Calculated properties

r²SCAN run on Mg2Co5B4 (Pbam) finished: direction-averaged CLTE at room temperature (full QHA with r2SCAN) = 9.6 10⁻⁶/K, fraction of the positive contribution to thermal expansion canceled by modes with negative Grüneisen parameters at room temperature (r2SCAN) = 0.00 %, Eα² at room temperature (Young's modulus E, mean linear CTE α from r2SCAN) = 26.4 J/(m³ K²)
r2SCAN+rVV10 run on CuGeAsTe (R3m) finished: direction-averaged CLTE at room temperature (full QHA with r2SCAN) = 8.1 10⁻⁶/K, fraction of the positive contribution to thermal expansion canceled by modes with negative Grüneisen parameters at room temperature (r2SCAN) = 15 %, r2SCAN linear thermal expansion coefficient (LTEC) along the direction of maximum expansion at room temperature = 8.6 10⁻⁶/K, min. directional CLTE (r2SCAN, 300 K) = 7.4 10⁻⁶/K, lowest axial thermal expansivity at room temperature from DFT using r2SCAN with dispersion = 7.4 10⁻⁶/K
r²SCAN run on zinc gallate spinel finished: direction-averaged CLTE at room temperature (full QHA with r2SCAN) = 6.9 10⁻⁶/K, fraction of the positive contribution to thermal expansion canceled by modes with negative Grüneisen parameters at room temperature (r2SCAN) = 0.00 %, r2SCAN mismatch in mean coefficient of linear thermal expansion from 300 to 1000 K against a target of 11 × 10⁻⁶/K = 2.74 10⁻⁶/K
r2SCAN+rVV10 run on Sb1 Si1 Te3 (#148) finished: direction-averaged CLTE at room temperature (full QHA with r2SCAN) = 13.5 10⁻⁶/K, fraction of the positive contribution to thermal expansion canceled by modes with negative Grüneisen parameters at room temperature (r2SCAN) = 0.00 %
r2SCAN+rVV10 run on chalcopyrite silver aluminum telluride finished: direction-averaged CLTE at room temperature (full QHA with r2SCAN) = 7.0 10⁻⁶/K, fraction of the positive contribution to thermal expansion canceled by modes with negative Grüneisen parameters at room temperature (r2SCAN) = 30 %, min. directional CLTE (r2SCAN, 300 K) = -1.9 10⁻⁶/K, r2SCAN linear thermal expansion coefficient (LTEC) along the direction of maximum expansion at room temperature = 10.9 10⁻⁶/K
r²SCAN run on C3 Sc4 (#220) finished: direction-averaged CLTE at room temperature (full QHA with r2SCAN) = 9.3 10⁻⁶/K, fraction of the positive contribution to thermal expansion canceled by modes with negative Grüneisen parameters at room temperature (r2SCAN) = 0.00 %
r²SCAN run on C2 Nb2 Ti1 (#166) finished: direction-averaged CLTE at room temperature (full QHA with r2SCAN) = 5.2 10⁻⁶/K, fraction of the positive contribution to thermal expansion canceled by modes with negative Grüneisen parameters at room temperature (r2SCAN) = 0.00 %
r2SCAN+rVV10 run on alpha-germanium telluride (#160) finished: direction-averaged CLTE at room temperature (full QHA with r2SCAN) = 15.9 10⁻⁶/K, fraction of the positive contribution to thermal expansion canceled by modes with negative Grüneisen parameters at room temperature (r2SCAN) = 4 %; vs measured: linear thermal expansion coefficient = 23 10⁻⁶/K (298 K)
r²SCAN run on In4AsP3 (Amm2) finished: direction-averaged CLTE at room temperature (full QHA with r2SCAN) = 5.2 10⁻⁶/K, fraction of the positive contribution to thermal expansion canceled by modes with negative Grüneisen parameters at room temperature (r2SCAN) = 19 %
r²SCAN run on Al4SiC4 (P63mc) finished: direction-averaged CLTE at room temperature (full QHA with r2SCAN) = 4.8 10⁻⁶/K, fraction of the positive contribution to thermal expansion canceled by modes with negative Grüneisen parameters at room temperature (r2SCAN) = 0.00 %; vs measured: linear thermal expansion coefficient = 6.2 10⁻⁶/K
r²SCAN run on magnesium silicide (#225) finished: direction-averaged CLTE at room temperature (full QHA with r2SCAN) = 14.5 10⁻⁶/K, fraction of the positive contribution to thermal expansion canceled by modes with negative Grüneisen parameters at room temperature (r2SCAN) = 0.00 %; vs measured: linear thermal expansion coefficient = 14.8 10⁻⁶/K (CaF2 type)
r²SCAN run on Hf3 N8 Zr5 (#187) finished: direction-averaged CLTE at room temperature (full QHA with r2SCAN) = 6.5 10⁻⁶/K, fraction of the positive contribution to thermal expansion canceled by modes with negative Grüneisen parameters at room temperature (r2SCAN) = 0.00 %, r2SCAN thermal pressure coefficient between 300 and 1000 K = 5.86 MPa/K
r²SCAN run on La2Al2Pb3 (C2/m) finished: direction-averaged CLTE at room temperature (full QHA with r2SCAN) = 17.1 10⁻⁶/K, fraction of the positive contribution to thermal expansion canceled by modes with negative Grüneisen parameters at room temperature (r2SCAN) = 0.00 %
r2SCAN+rVV10 run on K1 Se8 Sn4 (#166) finished: direction-averaged CLTE at room temperature (full QHA with r2SCAN) = 21.2 10⁻⁶/K, fraction of the positive contribution to thermal expansion canceled by modes with negative Grüneisen parameters at room temperature (r2SCAN) = 3 %, Young's modulus times the square of the dispersion-corrected r2SCAN mean linear thermal expansion coefficient at room temperature = 10.4 J/(m³ K²)
r²SCAN run on Heusler Co2TiSi finished: direction-averaged CLTE at room temperature (full QHA with r2SCAN) = 8.3 10⁻⁶/K, fraction of the positive contribution to thermal expansion canceled by modes with negative Grüneisen parameters at room temperature (r2SCAN) = 0.00 %
r²SCAN run on gallium(III) sulfide (#167) finished: direction-averaged CLTE at room temperature (full QHA with r2SCAN) = 13.0 10⁻⁶/K, fraction of the positive contribution to thermal expansion canceled by modes with negative Grüneisen parameters at room temperature (r2SCAN) = 0.00 %